Calculated properties

SevenNet-l3i5+D3(BJ) (machine-learned potential) run on monoclinic Ga3SeS2 (C2/m), freestanding sheet, 1 layer finished: ΔHf = -0.6 eV per atom
DFT (r2SCAN) run on orthorhombic ZrSi3O8 (Fmm2) (remark: doubtful: it includes the strain energy of another functional's geometry) finished: ΔHf = -3.1 eV per atom
DFT-PBE run on NiAs-type VP finished: ΔHf = -0.8 eV per atom; vs experimental value: formation enthalpy -255.2 kJ/mol (298 K)
DFT (r2SCAN) run on orthorhombic Ti2VMoSi8 (C222) finished: ΔHf = -0.5 eV per atom
DFT-PBE run on orthorhombic TiVO4 (Cmmm) (remark: doubtful: it includes the strain energy of another functional's geometry) finished: ΔHf = -2.7 eV per atom
DFT (r2SCAN) run on rhombohedral Y2O3 (R-3c) (remark: doubtful: it includes the strain energy of another functional's geometry) finished: ΔHf = -3.9 eV per atom; vs experimental value: Y2O3 (Ia-3): formation enthalpy -1906.7 kJ/mol
DFT-PBEsol run on orthorhombic CoNi3GeSi3 (Imm2) finished: ΔHf = -0.5 eV per atom
revPBE run on CaF2-type NiSi2 (remark: doubtful: it includes the strain energy of another functional's geometry) finished: ΔHf = -0.3 eV per atom; vs experimental value: formation enthalpy -20.7 kcal/mol (CaF2 type)